DFT results

tetragonal RuSn₂ intermetallic (I4/mcm) was studied in BEEF-vdW, where its density of states within about 0.4 eV of the Fermi level equals 0.661 states/eV per atom. Within HSE06 hybrid DFT, the (112̄0) surface of trigonal cesium iron fluoride (Cs₂FeF₆) (P3̄m1) (9.1 Å thick film) is found to have an electron affinity of 6.00 eV.